Calculated properties

formula	symmetry	case	theory	remark	result
3R-MoSe2	-	-	PBEsol+DMFT	-	maximum long-time d-shell magnetic moment in the paramagnetic phase 0.021 μB; largest instantaneous d-shell magnetic moment 1.756 μB
tetragonal BaSr2Mg intermetallic	No. 99	-	HSE	-	theoretical bandgap energy 0.00 eV
trigonal tantalum niobium sulfide TaNbS4	No. 164	superlattice, 1/1 stacking	rVV10	-	average DOS within approximately ±0.4 eV of the Fermi level 0.524 states/eV per atom; Voigt–Reuss–Hill shear modulus 30.42 GPa; E_VRH 75.22 GPa; elastic modulus C11 152.7 GPa; elastic modulus C12 33.17 GPa; elastic modulus C13 15.30 GPa
tetragonal Ca6Mg2CN	No. 123	superlattice, 2/2 stacking	PET-MAD-S 1.6 (machine-learned potential)	-	formation enthalpy -0.19 eV per atom
tetragonal TiGeO4	No. 141	-	MACE-MPA-0 (machine-learned potential)	-	mean atomic volume 10.8 Å3/atom
Hf2ZrTiC2Si2	Pm	1 + 1 superlattice	r²SCAN	-	average nearest-neighbor distance around Ti (CN = 2) 2.184 Å; average nearest-neighbor distance around Zr (CN = 2) 2.305 Å
orthorhombic TaMoS3Se	No. 26	-	rev-vdW-DF2	-	average DOS within approximately ±0.4 eV of the Fermi level 0.494 states/eV per atom
monoclinic K2AlRhSeS3	No. 8	superlattice, 1/1 stacking	r2SCAN+rVV10	-	theoretical bandgap energy 1.55 eV
orthorhombic manganese iron germanide Mn3Fe3Ge2	No. 59	superlattice, 2/2 stacking	GGA-PBEsol	doubtful	mean atomic volume 11.3 Å3/atom
orthorhombic Nb4Co4InGa intermetallic	No. 26	superlattice, 2/2 stacking	GGA-PBEsol	-	mean atomic volume 14.4 Å3/atom
monoclinic Ca2MoSeO8	No. 13	superlattice, 2/2 stacking	GGA-PBEsol	-	m_h* (harmonic average over directions) 2.260 m0
BaSrCaSnO	Pmmm	1 + 1 superlattice	MACE-MPA-0+D3(BJ) (machine-learned potential)	-	formation enthalpy -1.60 eV per atom
NaCuMnSe2	P3m1	-	PBEsol+DMFT	-	maximum long-time d-shell magnetic moment in the paramagnetic phase 4.777 μB; largest instantaneous d-shell magnetic moment 4.800 μB
rhombohedral Cd4SeTe3	No. 160	-	HSE	-	onset energy of strong light absorption (abs. coeff. 10/μm) 2.678 eV; reflectance at 589 nm 24.32 %; RI at 589 nm 2.923; 589 nm extinction coefficient 0.242; RI at 193 nm 1.799; 193 nm extinction coefficient 1.950
Al2SnBi2	I4/mmm	-	PET-OMAD-S (machine-learned potential)	-	elastic modulus C44 10.90 GPa; max. Γ phonon freq. (computed cell) 276.0 cm-1; Poisson's ratio (Voigt–Reuss–Hill average) 0.408; speed of sound (longitudinal, polycrystalline) 3.009 km s⁻¹; transverse wave speed c_T in a polycrystalline solid 1.184 km s⁻¹; elastic-constant Debye temperature T_D 135.1 K
orthorhombic ZrNbCN	No. 51	-	TPSS	doubtful: it includes the strain energy of another functional's geometry	formation enthalpy -1.12 eV per atom